Calculated properties

Na5H4F(100) slab (C2/m), film thickness 9.7 Å | optB88-vdW | conduction band minimum below the vacuum level 1.95 eV
ScAsSe(001) slab (Pnma), film thickness 13.6 Å | r²SCAN+D3(BJ)-ATM | conduction band minimum below the vacuum level 4.51 eV
HgSbAs(11-20) slab (P3m1), film thickness 9.9 Å | BEEF-vdW | conduction band minimum below the vacuum level 4.13 eV
chromium selenide bromide (CrSeBr) (P3m1), isolated sheet, number of layers: 1 | r²SCAN+rVV10 (remark: doubtful) | conduction band minimum below the vacuum level 3.99 eV
TiHf2SiC4(11-20) slab (P3m1), film thickness 5.1 Å | HISS | conduction band minimum below the vacuum level 2.32 eV
VK2Cl3F(010) slab (Immm), film thickness 7.3 Å | HSE06 (remark: not the ground state) | conduction band minimum below the vacuum level 1.40 eV
PtSe2Br2 (C2/m), sheet, 2 layers | r²SCAN+D3(BJ) | conduction band minimum below the vacuum level 5.34 eV
BiInS2(010) slab (C2/m), film thickness 7.4 Å | LDA | conduction band minimum below the vacuum level 4.74 eV